When UBaO4 (Pbcm, No. 57) is calculated with r²SCAN, the avg. on-site spring constant k of Ba is 90 N/m, the avg. on-site spring constant k of U is 656 N/m and the avg. on-site spring constant k of O is 154 N/m. When MgAlON (Pca21) is calculated with r²SCAN, the avg. on-site spring constant k of Mg is 204 N/m, the avg. on-site spring constant k of Al is 365 N/m, the avg. on-site spring constant k of O is 222 N/m and the avg. on-site spring constant k of N is 337 N/m. When SnP2O7 (P2_1/c, No. 14) is calculated with r²SCAN, the avg. on-site spring constant k of Sn is 465 N/m, the avg. on-site spring constant k of P is 1040 N/m and the avg. on-site spring constant k of O is 388 N/m. We ran r2SCAN+U on MnLiKO2 (C2/m, No. 12) and found that its avg. on-site spring constant k of K is 44 N/m, its avg. on-site spring constant k of Li is 92 N/m, its avg. on-site spring constant k of Mn is 178 N/m and its avg. on-site spring constant k of O is 134 N/m. When RhTaGe (Pnma, No. 62) is calculated with r²SCAN, the avg. on-site spring constant k of Ta is 172 N/m, the avg. on-site spring constant k of Rh is 212 N/m and the avg. on-site spring constant k of Ge is 241 N/m. We ran r2SCAN+U+rVV10 on MnCsBr3 (P6_3/mmc, No. 194) and found that its avg. on-site spring constant k of Cs is 20 N/m, its avg. on-site spring constant k of Mn is 77 N/m and its avg. on-site spring constant k of Br is 52 N/m. We ran r2SCAN+rVV10 on YPO4·2H2O (C2/c) and found that its avg. on-site spring constant k of Y is 245 N/m, its avg. on-site spring constant k of H is 247 N/m, its avg. on-site spring constant k of P is 1032 N/m and its avg. on-site spring constant k of O is 408 N/m. When CuBiS (P1, No. 1) is calculated with r²SCAN, the avg. on-site spring constant k of Bi is 86 N/m, the avg. on-site spring constant k of Cu is 67 N/m and the avg. on-site spring constant k of S is 120 N/m. We ran r2SCAN+rVV10 on CsNaPH (P3m1) and found that its avg. on-site spring constant k of Cs is 27 N/m, its avg. on-site spring constant k of Na is 32 N/m, its avg. on-site spring constant k of P is 135 N/m and its avg. on-site spring constant k of H is 103 N/m. We ran r2SCAN+rVV10 on Cd2Ba2As3 (C2/m, No. 12) and found that its avg. on-site spring constant k of Ba is 67 N/m, its avg. on-site spring constant k of Cd is 70 N/m and its avg. on-site spring constant k of As is 94 N/m. We ran r²SCAN on half-Heusler TiNiSn (F-43m) and found that its avg. on-site spring constant k of Ti is 151 N/m, its avg. on-site spring constant k of Ni is 167 N/m and its avg. on-site spring constant k of Sn is 187 N/m. We ran r²SCAN on IrFe15 (Pm-3m, No. 221) and found that its avg. on-site spring constant k of Fe is 168 N/m and its avg. on-site spring constant k of Ir is 261 N/m. We ran r2SCAN+U on CoRb2F6 (Fm-3m, No. 225) and found that its avg. on-site spring constant k of Rb is 37 N/m, its avg. on-site spring constant k of Co is 737 N/m and its avg. on-site spring constant k of F is 139 N/m. When Ti3GaC2 (P63/mmc) is calculated with r²SCAN, the avg. on-site spring constant k of Ti is 273 N/m, the avg. on-site spring constant k of Ga is 80 N/m and the avg. on-site spring constant k of C is 264 N/m. When SnRb2O2 (P2_12_12_1, No. 19) is calculated with r²SCAN, the avg. on-site spring constant k of Rb is 37 N/m, the avg. on-site spring constant k of Sn is 261 N/m and the avg. on-site spring constant k of O is 131 N/m. We ran r2SCAN+rVV10 on AgBSe2 (P-1, No. 2) and found that its avg. on-site spring constant k of Ag is 60 N/m, its avg. on-site spring constant k of B is 233 N/m and its avg. on-site spring constant k of Se is 160 N/m. We ran r²SCAN on IrSnCa2O6 (P2_1/c, No. 14) and found that its avg. on-site spring constant k of Ca is 128 N/m, its avg. on-site spring constant k of Sn is 389 N/m, its avg. on-site spring constant k of Ir is 580 N/m and its avg. on-site spring constant k of O is 191 N/m. We ran r²SCAN on IrSr4O6 (R-3c, No. 167) and found that its avg. on-site spring constant k of Sr is 123 N/m, its avg. on-site spring constant k of Ir is 566 N/m and its avg. on-site spring constant k of O is 140 N/m. We ran r2SCAN+U on CrLi2Cl4 (C2/c, No. 15) and found that its avg. on-site spring constant k of Li is 32 N/m, its avg. on-site spring constant k of Cr is 129 N/m and its avg. on-site spring constant k of Cl is 66 N/m. We ran r2SCAN+rVV10 on SnIn2Se (I-42d, No. 122) and found that its avg. on-site spring constant k of In is 101 N/m, its avg. on-site spring constant k of Sn is 136 N/m and its avg. on-site spring constant k of Se is 86 N/m. We ran r²SCAN on IrMgAgF6 (P-31c, No. 163) and found that its avg. on-site spring constant k of Ag is 56 N/m, its avg. on-site spring constant k of Mg is 182 N/m, its avg. on-site spring constant k of Ir is 629 N/m and its avg. on-site spring constant k of F is 139 N/m. When tetragonal Pb2CsCl5 (I4/mcm, No. 140) is calculated with r2SCAN+rVV10, the avg. on-site spring constant k of Cs is 32 N/m, the avg. on-site spring constant k of Pb is 64 N/m and the avg. on-site spring constant k of Cl is 45 N/m. We ran r²SCAN on Al2ZnSiO6 (C2/c, No. 15) and found that its avg. on-site spring constant k of Zn is 189 N/m, its avg. on-site spring constant k of Al is 470 N/m, its avg. on-site spring constant k of Si is 779 N/m and its avg. on-site spring constant k of O is 341 N/m. We ran r²SCAN on monoclinic Li3BN2 and found that its avg. on-site spring constant k of Li is 71 N/m, its avg. on-site spring constant k of B is 605 N/m and its avg. on-site spring constant k of N is 368 N/m. When theta-Al2O3 (C2/m) is calculated with r²SCAN, the avg. on-site spring constant k of Al is 386 N/m and the avg. on-site spring constant k of O is 307 N/m. We ran r²SCAN on MgCu2SiSe4 (I-42m, No. 121) and found that its avg. on-site spring constant k of Cu is 62 N/m, its avg. on-site spring constant k of Mg is 87 N/m, its avg. on-site spring constant k of Si is 225 N/m and its avg. on-site spring constant k of Se is 145 N/m. When Mn2CaPN (Cmcm, No. 63) is calculated with r²SCAN, the avg. on-site spring constant k of Ca is 98 N/m, the avg. on-site spring constant k of Mn is 185 N/m, the avg. on-site spring constant k of P is 153 N/m and the avg. on-site spring constant k of N is 197 N/m. When Cs4KLiGa2F12 (R-3m) is calculated with r²SCAN, the avg. on-site spring constant k of Cs is 34 N/m, the avg. on-site spring constant k of K is 65 N/m, the avg. on-site spring constant k of Li is 61 N/m, the avg. on-site spring constant k of Ga is 377 N/m and the avg. on-site spring constant k of F is 102 N/m. When SrCr2SnO6 (R3) is calculated with r2SCAN+U, the avg. on-site spring constant k of Sr is 162 N/m, the avg. on-site spring constant k of Cr is 335 N/m, the avg. on-site spring constant k of Sn is 369 N/m and the avg. on-site spring constant k of O is 210 N/m. When 2H-CuYO2 (P6_3/mmc, No. 194) is calculated with r²SCAN, the avg. on-site spring constant k of Y is 218 N/m, the avg. on-site spring constant k of Cu is 183 N/m and the avg. on-site spring constant k of O is 201 N/m. When ordered Ga0.5Al0.5BO3 (R-3, No. 148) is calculated with r²SCAN, the avg. on-site spring constant k of Ga is 262 N/m, the avg. on-site spring constant k of Al is 295 N/m, the avg. on-site spring constant k of B is 641 N/m and the avg. on-site spring constant k of O is 381 N/m. We ran r2SCAN+U on BaInCrF6 (P3m1) and found that its avg. on-site spring constant k of Ba is 69 N/m, its avg. on-site spring constant k of In is 40 N/m, its avg. on-site spring constant k of Cr is 455 N/m and its avg. on-site spring constant k of F is 101 N/m.